Computed values

Task: estimate the GGA-PBEsol result for MnFe2Ni9 in P-3m1, no. 164.
Answer: cell length a 4.943 Å, lattice parameter c 6.056 Å, crystal density 9.005 g/cc, mean nearest-neighbor separation 2.461 Å, shortest Fe–neighbor distance in the first coordination shell 2.463 Å and d_max from Fe to its first coordination shell 2.472 Å